Simulation summary

Crystal, Symmetry, System, Method, Calculated electronic band gap [eV]
TaPt6Pb, No. 38, (100)-plane biaxial strain: -0.5%, HSE12, 0.0